Calculated properties

## CuAu-I AlGaAs2, tantalum interstitial defect, alloy with ordered site occupancies
r2SCAN results
r_min(Ta–Ga), charge state q = +2: 2.64 angstrom
r_min(Ta–Ga), charge state q = +1: 2.56 angstrom
r_min(Ta–Ga), charge state q = 0: 2.52 angstrom
r_min(Ta–Ga), charge state q = -1: 2.51 angstrom